DFT results

* monoclinic ZrO2 (P21/c), Ta on Zr's site next to interstitial H, charge 0: r2SCAN Bader partial charge q on one oxygen atom lying 2.9 Å from the defect center -1.34 e, 3-atom average of the O net atomic charge (Bader) at 3.0 Å from the defect center -1.31 e, Bader partial charge q on one zirconium atom lying 3.1 Å from the defect center 2.66 e, Bader partial charge q on one oxygen atom lying 3.5 Å from the defect center -1.36 e, Bader partial charge q on one zirconium atom lying 3.6 Å from the defect center 2.66 e, Bader partial charge q on one zirconium atom lying 3.7 Å from the defect center 2.66 e